| Compound | Space group | System | Functional | Shortest Ru-Ru distance (among the unstrained crystal's neighbours, at the highest stress) [Å] | Longest Ru-Ru distance (among the unstrained crystal's neighbours, at the highest stress) [Å] |
|---|---|---|---|---|---|
| Ru | P63/mmc | under a constant hydrostatic pressure of 8 GPa, in shear on (0001) along [1-100], other stresses relaxed, stress and strain counted from the hydrostatic state | r2SCAN | 2.52 | 2.86 |